Computed values

In3Bi3Te2Se4 (P1) was studied in GGA-PBEsol, where its bulk modulus B equals 30 GPa.